{"formula": "intermetallic Ag2AuCu5", "sg": "Cmmm", "xc": "vdW-DF-cx", "remark": "doubtful: it includes the strain energy of another functional's geometry", "mixing enthalpy with respect to Cmmm Au3Cu5 and Cmmm Ag3Cu5 [meV per atom]": 0.479}